Computed values

[HLE17] Pb1 Pt1 S1 (Pca21): density of states N(E) averaged over approximately E_F ± 0.4 eV = 0.235 states/eV per atom